Task: estimate the DD-PBE0 on HSE06 geometries result for Ga at the Mg position adjacent to an O vacancy in MgO (charge 0, spin 1/2, about C4v symmetry, nucleus: Mg with 5 O at 2.06 to 2.11 Å, 4.03 Å from the atom with the most spin) (remark: the isotropic part lacks core polarization).
Answer: isotropic ²⁵Mg hyperfine coupling a -43.1 MHz and axial ²⁵Mg hyperfine coupling b (A∥ = a + 2b) -2.55 MHz

Task: estimate the DFT-HSE06 result for Mg at the Hf position adjacent to S at the O position in baddeleyite-type HfO₂ (charge +1, spin 1/2, on the O site with 3 Hf at a mean 2.08 Å, about C1 symmetry, nucleus: Mg with 6 O at 2.00 to 2.47 Å and 1 S at 2.43 Å, part of the defect, 2.43 Å from the atom with the most spin) (remark: this charge is never the stable one; the isotropic part lacks core polarization).
Answer: isotropic ²⁵Mg hyperfine coupling a 1.16 MHz and axial ²⁵Mg hyperfine coupling b (A∥ = a + 2b) -0.17 MHz